Q: What does transition-state theory with Eckart tunneling on ωB97M-V//ωB97X-D3(BJ) give for the gas-phase reaction MoO2(acac)2 + C6H5OH → MoO(OC6H5)(acac)2(OH) (second reactant: a molecular model of a phenolic hydroxyl; surface modeled: an oxidised carbon mask, or a resist; acac: acetylacetonate) (remark: not checked against measurements)?
A: The common logarithm of the limiting high-pressure reaction probability per collision at 100 °C is -19.3, the common logarithm of the limiting high-pressure reaction probability per collision at 200 °C is -16.9, the common logarithm of the limiting high-pressure reaction probability per collision at 300 °C is -15.3 and the common logarithm of the limiting high-pressure reaction probability per collision at 400 °C is -14.2.

Q: What does HSE06 ΔSCF on r²SCAN+rVV10 geometries give for a surface Hf atom (bonded to 6 O, and to O of the adsorbate; 1.4 Å below the adsorbate-free surface's top heavy atom) beside adsorbed atomic O on bare monoclinic HfO2(-111) (coverage 0.76 per nm²) (remark: its lab check passed, but had no case like this; less sure for a transition metal in a compound)?
A: The EB(Hf 4f7/2) − EB(substrate Hf 4f7/2) is 0.33 eV.

Task: estimate the harmonic transition-state theory on optB88-vdW//rev-vdW-DF2 result for the reaction Al(dmap)Cl2* → AlCl2* + dmap* on Al-terminated Ni2Al3(10-11) (dmap: 1-dimethylamino-2-propoxide) (remark: the same calculation in rev-vdW-DF2 missed its lab check on barriers; DFT didn't follow the whole path).
Answer: log₁₀ of the forward rate constant kf (s⁻¹) at 200 °C 1.7, log₁₀ of the forward rate constant kf (s⁻¹) at 300 °C 3.8, log₁₀ of the forward rate constant kf (s⁻¹) at 400 °C 5.2, log₁₀(k_−1/s⁻¹), reverse step, per site with θ = 1 for each reacting adsorbate, T = 300 °C 3.8 and log10 of the reactive sticking probability at 300 °C 0.0

Q: What does HSE06 hybrid DFT give for Hf replacing Al next to Li replacing Al (HfAl–LiAl) in wurtzite AlN [P63mc] (charge-state-specific ground-state geometry) (remark: not checked against measurements)?
A: The defect relaxation volume for q = 0 is 10.4 Å3, the biaxial strain coefficient of the formation energy, (001) plane, tensile strain positive, charge state q = 0 is -315 meV/%, the lowest slope of formation energy vs. tensile strain among defect orientations, uniaxial stress along [100], charge 0 is -122 meV/% and the highest slope of formation energy vs. tensile strain among defect orientations, uniaxial stress along [100], charge 0 is -101 meV/%.